PET-MAD-S 1.6 (machine-learned potential) run on Zn4SeSPo2 (space group I-4) finished: lowest optical phonon at the zone centre (negative if imaginary) = 51.58 cm⁻¹